DFT results

## bcc Mo(110) / about 7 Å of melt-quenched MoO2 / fcc Cu(111) junction, the lowest in energy of 3 small samples, listed from the bottom up, matched at 11:14 surface cells, strained by up to 1.7%, each crystal's close-packed rows turned from the last one's by 4°
r²SCAN results
remark: a learned potential made the glass; the film has reacted with the leads
mean Bader charge of the interlayer's O atoms: -1.12 e
mean Bader charge of the interlayer's Mo atoms: 1.67 e

## clean (001)-oriented slab of monoclinic HfO$_{2}$, etch step *Hf + *OH + HF(g) → *Hf-F + H2O(g) (HF turning OH into H2O; once the site has reacted with 1 HF), 1.06 nm^2 surface supercell
r2SCAN+rVV10 results
remark: the surface is metastable, as it has a lower form
Bader charge of the reacting O atom at the transition state: -1.32 e
Bader charge of the reacting F atom at the transition state: -0.74 e
Bader charge of the reacting H atom at the transition state: 0.68 e

## gas-phase reaction Sn(NH2)2 → Sn(NH2) + NH2
a collision-limit estimate on r2SCAN-D4//PBE0-D3(BJ) results
remark: not checked against measurements
log10 of an upper bound on the high-pressure rate constant in s⁻¹ (200 °C): -15.9
log10 of an upper bound on the high-pressure rate constant in s⁻¹ (300 °C): -10.1
log10 of an upper bound on the high-pressure rate constant in s⁻¹ (400 °C): -6.1

## copper (Cu) (Fm$\bar{3}$m, no. 225), tin as a solute on the (111) face, close-packed A step (square microfacet), unreconstructed vicinal (557) surface, terrace width 12.4 Å, one Sn per 7.6 Å of step length
RPBE on rescaled PBEsol geometries results
remark: not checked against measurements; sensitive to the k-mesh
binding energy to the step (from its best terrace site to its best step site, positive if it gathers at steps): 0.16 eV
change in the step energy per length (on moving the Sn from the terrace to the step): -21 meV/Å
log10 of the ratio of its best step site's occupancy to its best terrace site's (dilute Boltzmann estimate at 25 °C): 2.7
log10 of the ratio of its best step site's occupancy to its best terrace site's (dilute Boltzmann estimate at 200 °C): 1.7
log10 of the ratio of its best step site's occupancy to its best terrace site's (dilute Boltzmann estimate at 400 °C): 1.2

## amorphous SiO2 with 4.1 OH per nm², reaction O-H* + RuO4 → O-RuO3(OH)* at a full inhibitor layer of 1,2,4-triazole (bound by triazole + OH* → C2H2N3* + H2O; 3.4 per nm²), less one molecule per cell,, 1.45 nm² cell, gas at 10 Pa
transition-state theory on rev-vdW-DF2//r2SCAN+rVV10 results
remark: not checked against measurements; one patch of a glass that a learned potential made; the slab has a lower form; with estimated vibrations
log10 of the rate constant of the reaction from the adsorbed state in s⁻¹ (250 °C): -0.3

## BaCu$_{6}$As$_{2}$ (P4/mmm, no. 123), DFT-r2SCAN optimised crystal structure
PBEsol + Boltzmann transport with a constant mean free path results
remark: not checked against measurements
transverse orbital magnetoresistance Δρ/ρ (averaged over three axes, with field times mean free path at 100 T nm): 1.5 %
transverse orbital magnetoresistance Δρ/ρ (averaged over three axes, with field times mean free path at 1000 T nm): 36 %
longitudinal orbital magnetoresistance Δρ/ρ (averaged over three axes, with field times mean free path at 100 T nm): 0.61 %
longitudinal orbital magnetoresistance Δρ/ρ (averaged over three axes, with field times mean free path at 1000 T nm): 9.4 %

## D022 vanadium trialuminide, DFT-r2SCAN optimised crystal structure
r2SCAN + Boltzmann transport with a constant mean free path results
remark: not checked against measurements
transverse orbital magnetoresistance Δρ/ρ (averaged over three axes, with field times mean free path at 100 T nm): 2.9 %
transverse orbital magnetoresistance Δρ/ρ (averaged over three axes, with field times mean free path at 1000 T nm): 97 %
longitudinal orbital magnetoresistance Δρ/ρ (averaged over three axes, with field times mean free path at 100 T nm): 0.65 %
longitudinal orbital magnetoresistance Δρ/ρ (averaged over three axes, with field times mean free path at 1000 T nm): 10 %

## clean Mo(110) surface, isopropoxodimethylaluminium adsorbed, simulation cell cross-section 1.12 nm²
transition-state theory on r2SCAN+rVV10 results
Arrhenius activation energy of molecular desorption (250 °C): 2.84 eV
log10 of the prefactor of molecular desorption in s⁻¹ (250 °C): 20.2
log10 of the rate constant of molecular desorption in s⁻¹ (150 °C): -13.7
log10 of the rate constant of molecular desorption in s⁻¹ (250 °C): -7.2
log10 of the rate constant of molecular desorption in s⁻¹ (350 °C): -2.8
log10 of the rate constant of molecular desorption in s⁻¹ (450 °C): 0.3

## gas-phase dissociative ionization e⁻ + AlHEt → AlEt + H⁺ + 2 e⁻
PBE0-D3(BJ)//ωB97X-D3(BJ) results
remark: not checked against measurements
thermochemical threshold energy at 0 K: 15.69 eV

## isolated neutral C–Ba atom pair, lowest-energy state found, with respect to the isolated atoms
scalar-relativistic r2SCAN results
remark: not checked against measurements
interaction energy (0.15 Å apart): 10861.6 eV
interaction energy (0.2 Å apart): 6250.5 eV
interaction energy (0.25 Å apart): 3861.5 eV
interaction energy (0.3 Å apart): 2544.2 eV
interaction energy (0.35 Å apart): 1771.2 eV
interaction energy (0.4 Å apart): 1279.1 eV

## gaseous BFI2⁻, doublet, anion of: fluorodiiodoborane
ωB97X-D3(BJ) results
harmonic wavenumber (mode 1 of 6 in ascending order): 88 cm-1
harmonic wavenumber (mode 2 of 6 in ascending order): 211 cm-1
harmonic wavenumber (mode 3 of 6 in ascending order): 251 cm-1
harmonic wavenumber (mode 4 of 6 in ascending order): 437 cm-1
harmonic wavenumber (mode 5 of 6 in ascending order): 516 cm-1
harmonic wavenumber (mode 6 of 6 in ascending order): 1105 cm-1

## gaseous In(NMe2)2, name: bis(dimethylamido)indium
ωB97M-V//ωB97X-D3(BJ) results
N 2p share of the extra electron's orbital in the relaxed anion: 36 %
In 5s share of the extra electron's orbital in the relaxed anion: 29 %
In 5p share of the extra electron's orbital in the relaxed anion: 19 %
H 1s share of the extra electron's orbital in the relaxed anion: 8 %
root-mean-square radius of the extra electron's orbital in the relaxed anion: 2.4 Å

## wurtzite-type AlN with zinc substituted on 12.5% and germanium on 12.5% of the cation sites, fully relaxed, single Al$_{36}$Zn$_{6}$Ge$_{6}$N$_{48}$ SQS
r2SCAN+rVV10 results
mean Born effective charge of N (perpendicular to c): -2.54 e
mean Born effective charge of N (along c): -2.68 e

## low-density a-InGaZnO$_{4}$ model with ρ = 4.75 g·cm⁻³, H atom (neighbours In at 2.30 Å (which has 5 O); nearest O at 2.24 and 2.29 Å) with the most spin in its sphere at interstitial H (charge 0; as H on metal; nearest metals In at 2.3 Å, In at 2.5 Å, In at 2.6 Å, Ga at 2.7 Å and In at 2.8 Å)
LAK on r2SCAN geometries results
remark: a learned potential made the glass; the structure isn't a minimum in HSE06; this form is never the stable one in HSE06
isotropic ¹H hyperfine coupling: 1154 MHz
principal ¹H hyperfine value (smallest in size): 1150 MHz
principal ¹H hyperfine value (middle in size): 1154 MHz
principal ¹H hyperfine value (largest in size): 1157 MHz

## SrTiO$_{3}$ (perovskite, 4 f.u. cell, 1 La in place of Sr, 1 Al in place of Ti), lowest-energy configuration found, (001) film under -3% biaxial strain, space group P2
GGA-PBEsol results
remark: not checked against measurements; for one orientation of the dopants
strain energy relative to the stress-free cell: 85.2 meV per formula unit
mean in-plane stress (positive if tensile): -9.4 GPa

## CHCHO* → C$_{2}$H$_{2}$* + O* on W(110)
RPBE//rev-vdW-DF2 results
remark: not checked against measurements
reaction energy (each species adsorbed separately): -2.61 eV